When CH3NCHCH adsorbed on CoSi(100) exposing both Co and Si atoms is calculated with RPBE//rev-vdW-DF2 (remark: the same calculation in rev-vdW-DF2 missed its lab check), the formation energy relative to CH4(g), NH3(g) and H2(g) is 4.07 eV.

We ran harmonic transition-state theory on RPBE//rev-vdW-DF2 on Cl loss from cyclic CH(SiCl3)CHCHCHCH* to cyclic CH(SiCl2)CHCHCHCH* and adsorbed Cl on Si-terminated CoSi2(111) and found that its base-10 logarithm of the per-site reverse rate constant in s⁻¹ at 300 °C and unit coverages is 3.5 and its common logarithm of the reaction probability per molecule striking the surface from the gas at 300 °C is -20.0.

When an unsupported MgO(210) film (NaCl structure, Fm-3m, 14 cation layers) (nothing adsorbed on either face) is calculated with r2SCAN+rVV10 (remark: not checked against measurements), the average bond distance in metal layer 7 counting inward from the surface (mean of top and bottom) is 2.096 Å.

When a vacancy on O's site in wurtzite BeO (P63mc) (charge +2, no free-carrier scattering, 1e20 defects/cm³) is calculated with HSE06 (partly with r2SCAN force constants) + T-matrix and Boltzmann transport (remark: the same calculation in r2SCAN missed its lab check on dopants that give free carriers; the defect's scattering is probably a little low; a lower structure may have been missed; this charge state may not be the stable one), the avg. phonon-defect relaxation rate 1/τ_def (f = 3 THz) is 1.8 ns⁻¹, the avg. phonon-defect relaxation rate 1/τ_def (f = 4 THz) is 5.9 ns⁻¹, the avg. phonon-defect relaxation rate 1/τ_def (f = 6 THz) is 34 ns⁻¹, the avg. phonon-defect relaxation rate 1/τ_def (f = 8 THz) is 120 ns⁻¹, the avg. phonon-defect relaxation rate 1/τ_def (f = 12 THz) is 150 ns⁻¹ and the avg. phonon-defect relaxation rate 1/τ_def (f = 16 THz) is 150 ns⁻¹.

When intact adsorbed SiHMe3 on pristine NiAl(110) (θ = 1.08 nm⁻²) is calculated with r2SCAN on r2SCAN+rVV10 geometries, the WF after adsorption is 3.88 eV.

When the dication [Ru(C3H5O3)(H2O)4]²⁺ in water (octahedral, doublet, ligand bound by 1 alcohol OH and 1 carboxyl O, protonated at coordinated alcohol O; ligand, in any protonation state: L-lactate) is calculated with B3LYP-D4/C-PCM with no outer waters, the O–H bond length for the most positively charged H is 0.974 Å, the ZPE is 494.3 kJ/mol and the coordination number of ruthenium is 6.

We ran rev-vdW-DF2 on dissociation of adsorbed CH2CNH into adsorbed CH2CN and an adsorbed H atom on Si-terminated IrSi(011) (axes b < a < c) and found that its dTS(N-H), breaking bond is 1.39 Å, its absolute value of the transition-state imaginary frequency, frozen slab is 1444 cm-1, its total net Bader charge of the adsorbed species in the TS geometry is -0.86 e and its ZPVE correction to the forward barrier height is -0.19 eV.

We ran DFT (PBEsol) on wurtzite GaN with Sc on 41.7% of the cation sites ((0001) film at -3% biaxial strain, one quasi-random Ga28Sc20N48 cell, single domain) (remark: the same calculation in r2SCAN+rVV10 missed its lab check) and found that its effective piezoelectric coefficient d33,f of a clamped film along the film normal is 3.22 pm/V.

When the point defect Zn_Si in 4H-carborundum (4H polytype, charge +1, spin 3/2, on the hexagonal site of Si, about C3v symmetry, nucleus: Zn with 4 C at 2.06 to 2.08 Å, part of the defect, 2.06 Å from the atom with the most spin) is calculated with r2SCAN on HSE06 geometries, the ⁶⁷Zn quadrupolar coupling constant CQ is 0.55 MHz and the spin density integrated over the atom's Voronoi cell is 0.211 electrons.

When baddeleyite-type (P21/c) ZrO2 with Sc substituting 6.25% of the cations, dopant-compensating vacancies on 1.56% of the O sites and additional uncompensated vacancies on 1.56% of the O sites (unstressed, disorder represented by a single Zr30Sc2O62 quasirandom cell) is calculated with r2SCAN meta-GGA (remark: not checked against measurements), the smallest pseudocubic lattice constant is 5.157 Å, the intermediate-length cell edge in the pseudocubic setting is 5.214 Å and the longest pseudocubic axis is 5.323 Å.

We ran r2SCAN-D4//ωB97X-D3(BJ) on the process e⁻ + CF3OO → CF3⁻ + O2 (DEA, gas phase) (parent molecule: trifluoromethylperoxyl radical) (remark: not checked against measurements) and found that its thermodynamic threshold (T = 0 K) is -0.09 eV.

When the B_Si-Fe_i associate in diamond cubic elemental silicon (Fd-3m) (charge state 0, total spin 3/2, approximate point group C3v) is calculated with r2SCAN on HSE06 geometries, the N↑ − N↓ summed over all B atoms is 0.04 electrons, the N↑ − N↓ summed over all Fe atoms is 2.52 electrons and the N↑ − N↓ summed over all Si atoms is 0.44 electrons.

When the point defect Cl_i in elemental silver (Fm-3m) is calculated with r2SCAN + defect scattering theory, the residual resistivity increase per at.% of defects, dilute limit is 7.20 μΩ cm per at.%.

We ran PBE0-D3(BJ)//ωB97X-D3(BJ) on the loss of F⁻ from CrF5 on gas-phase electron attachment to leave neutral CrF4 (remark: not checked against measurements) and found that its thermodynamic threshold (T = 0 K) is -2.08 eV.

When a surface Ru atom (bonded to 6 Al and 4 Ru, and to 2 C and Ni of the adsorbate; 0.2 Å above the adsorbate-free surface's top heavy atom; one of 2 alike) beside intact adsorbed NiCp2 on pristine RuAl(110) (θ = 1.00 nm⁻²) is calculated with PBEsol ΔSCF on r2SCAN+rVV10 geometries (remark: its lab check passed, but had no case like this; partly dissociated, with a bond stretched by over 18%; its calibration, in a metal, may not carry over), the Ru 3d5/2 core-electron binding energy (CEBE) from EF on a scale anchored to one measured line is 279.05 eV.

We ran r2SCAN meta-GGA on the (011) facet of titanium disilicide (Fddd) (C54 structure, axes b < a < c, 16.7 Å slab, relaxed in the 1×1 cell, cut between atomic planes 2.08 Å apart, with Ti and Si outermost on both sides, for the Ti atom 0.01 Å below the outermost atom) (remark: r2SCAN probably overstates the clean faces' magnetism) and found that its atomic displacement along the outward surface normal from the bulk-truncated position is -0.07 Å, its in-plane displacement from the bulk position is 0.04 Å, its Bader charge is 1.18 e and its minimum Ti-Si distance is 2.506 Å.

We ran r2SCAN meta-GGA on C bound to a monovacancy in titanium (P6_3/mmc) (C coordinated by 6 Ti) and found that its q_Bader(C) is -2.22 e and its carbon atomic volume V from Bader partitioning is 13.7 Å³.

We ran PBEsol on r2SCAN+rVV10 geometries on TiO2 in the rutile structure with Zr occupying 1 of the Ti sites in 8 formula units ((110) film at +2% biaxial strain, space group Cm, the ideal rutile cell's axes a ≤ b) (remark: not checked against measurements; for one orientation of the dopants; its symmetry isn't settled) and found that its site-averaged aa component of the O Born effective charge tensor is -2.86 e, its site-averaged b-axis Born effective charge of oxygen is -2.86 e and its average dynamical effective charge of oxygen in the c direction is -3.56 e.

When the reaction [C5H7O2]* + Hf(NEtMe)4 → NEtMe* + [C5H7O2]Hf(NEtMe)3 (Hf(NEtMe)4 = tetrakis(ethylmethylamido)hafnium) at a full inhibitor layer of acetylacetone (enol) (bound by Hacac + NH2* → C5H7O2* + NH3; 3.4 per nm²) on amorphous Si3N4 film surface with NH2 and NH site densities of 4.3 and 4.3 nm⁻², respectively (1.16 nm² slab cell, gas phase at 10 Pa) is calculated with transition-state theory on HSE06-D3(BJ)//r2SCAN+rVV10 (remark: not checked against measurements; from a constrained structure, not a true saddle; its edge-sharing tetrahedra may be unusually reactive; one patch of a glass that a learned potential made; other bonds change too; the slab has a lower form; with estimated vibrations), the activation energy of the reaction from the adsorbed state, from the local Arrhenius slope at 250 °C is 6.30 eV, the log k (base 10, k in s⁻¹) for the surface reaction from the adsorbed state at 250 °C is -47.6 and the lg of the reactive collision probability at the surface at 250 °C is -62.3.

When an isolated pair of neutral Tc and Ag atoms (lowest electronic state found, classical scattering by the repulsive part of the potential, by centre-of-mass energy) is calculated with scalar-relativistic MP2 (remark: not checked against measurements; less sure, as one determinant describes the pair poorly), the cross section for momentum transfer at an energy of 100 eV is 4.82 Å², the cross section for momentum transfer at an energy of 300 eV is 3.11 Å², the cross section for momentum transfer at an energy of 1000 eV is 1.82 Å² and the cross section for momentum transfer at an energy of 3000 eV is 0.995 Å².

When the surface reaction CCHCHCCHCC_ads → CHCHC_ads + CCHCC_ads over Ru(10-15) is calculated with optB88-vdW//rev-vdW-DF2 (remark: the same calculation in rev-vdW-DF2 missed its lab check), the Ea from the adsorbed reactant is 1.28 eV.

We ran r2SCAN+rVV10 on CN adsorbed on α-cristobalite SiO2(101) with 4.9 single silanols per nm² (coverage 0.61 per nm², intact) (remark: at best metastable, as a reacted form is lower in r2SCAN+rVV10) and found that its deformation energy of the substrate is 0.28 eV, its ΔE_def of the adsorbate is 0.00 eV, its interaction energy between the deformed adsorbate and the deformed surface is -0.89 eV, its ΔEc,nl on adsorption (nonlocal dispersion term) is -0.09 eV, its ΔZPE of adsorption is 0.05 eV and its highest-frequency harmonic mode of the adsorbate is 2164 cm-1.

We ran r2SCAN+rVV10 on one He atom on free-standing pristine monolayer 1T-HfS2 (at the maximum of the minimum-energy path through the sheet) (remark: bonds of the sheet break open) and found that its max. harmonic vib. freq. of the guest (frozen host) is 756 cm-1, its frozen-sheet ν̃_harm of the 2nd highest guest mode is 587 cm-1 and its real wavenumber along the path with the sheet held still is 191 cm-1.

We ran r2SCAN+rVV10 on a suspended 6-cation-layer-thick TiO2 membrane cut parallel to the (001) plane of anatase (I41/amd) (nothing adsorbed on either face) (remark: not checked against measurements) and found that its in-plane surface stress τ in the direction of the 3.77 Å cell vector (positive in tension) is -1.40 N/m, its surface stress ⊥ 3.77 Å cell edge (+ tensile, − compressive) is 6.82 N/m and its shear surface stress abs(f12) (axis 1 along the 3.77 Å lattice vector) is 0.01 N/m.

We ran r2SCAN+rVV10 on EtSH adsorbed on bare monoclinic HfO2(-111) (coverage 0.76 per nm², intact) (remark: at best metastable, as a reacted form is lower in r2SCAN+rVV10) and found that its deformation energy of the substrate is 0.20 eV, its ΔE_def of the adsorbate is 0.06 eV, its interaction energy between the deformed adsorbate and the deformed surface is -1.44 eV and its ΔEc,nl on adsorption (nonlocal dispersion term) is -0.35 eV.

When e + IrCl2Br2 → Br + IrCl2Br+ + 2e (dissociative ionization, gas phase) is calculated with PBE0-D3(BJ)//ωB97X-D3(BJ) (remark: not checked against measurements; a ground state's spin is unsure), the thermodynamic threshold (T = 0 K) is 11.15 eV.

When the gas-phase ligand exchange Pt(acac)2 + SiH2Cl2 → Pt(acac)Cl + SiH2ClOC(CH3)(CHC(CH3)(O)) (acac: acetylacetonate) is calculated with transition-state theory with Eckart tunneling on ωB97M-V//ωB97X-D3(BJ) (remark: not checked against measurements), the decadic logarithm of the reaction rate constant in cm³ per molecule per second at 100 °C in the high-pressure limit is -29.9, the decadic logarithm of the reaction rate constant in cm³ per molecule per second at 200 °C in the high-pressure limit is -26.7, the decadic logarithm of the reaction rate constant in cm³ per molecule per second at 300 °C in the high-pressure limit is -24.6 and the decadic logarithm of the reaction rate constant in cm³ per molecule per second at 400 °C in the high-pressure limit is -23.1.

We ran HSE06 ΔSCF on r2SCAN geometries on an In atom (neighbours O at 2.08, 2.14, 2.26 and 2.26 Å; H at 1.76 Å; nearest metal In at 3.26 Å; 1.76 Å from the defect) at interstitial H (charge -1; as H on metal; nearest metals In at 1.8 Å, In at 2.1 Å, Ga at 2.9 Å, In at 3.6 Å and In at 3.7 Å) in amorphous mixed oxide of indium, gallium and zinc in the atomic proportions 10:1:1 (remark: not checked against measurements; a learned potential made the glass; usually not the lowest form at this charge; without the cell's charged background, about 0.2 eV higher per unit of positive charge) and found that its indium 3d core-level binding energy minus its mean value in the film without defects is 0.18 eV.

When an O atom (bonded to 1 In, 2 Ga and 2 Zn; 3.66 Å from the defect) at interstitial H (charge -1; as H on metal; nearest metals Zn at 1.7 Å, In at 1.8 Å, Ga at 2.9 Å, Zn at 3.0 Å and In at 3.2 Å) in amorphous InGaZnO4 is calculated with r2SCAN meta-GGA (remark: such values missed their lab check; a learned potential made the glass; usually not the lowest form at this charge; includes a lasting rearrangement of the glass), the oxygen-17 quadrupolar coupling C_Q is 1.99 MHz and the ηQ is 0.18.

We ran HSE06 on r2SCAN geometries on a Zn atom (bonded to 4 O; 2.67 Å from the defect) at an O vacancy (charge 0; the missing O was bonded to 2 In and 1 Ga; nearest metals Ga at 1.4 Å, In at 1.8 Å, In at 2.3 Å, Zn at 2.7 Å and Zn at 3.4 Å) in amorphous mixed oxide of indium, gallium and zinc in the atomic proportions 4:2:3 (remark: such values missed their lab check; a learned potential made the glass) and found that its QCC C_Q for Zn-67 is 18.3 MHz.

When the unimolecular decomposition of IrF3(NH2)(g) to IrF2(NH2)(g) and F(g) is calculated with CCSD(T)//ωB97X-D3(BJ) (remark: not checked against measurements), the D_0 is 3.47 eV.

When the gas-phase ion-pair formation e⁻ + Si(SiMe3)Cl2 → Si(SiMe3)Cl⁺ + Cl⁻ + e⁻ is calculated with CCSD(T)//ωB97X-D3(BJ) (remark: not checked against measurements), the thermodynamic threshold (T = 0 K) is 7.59 eV.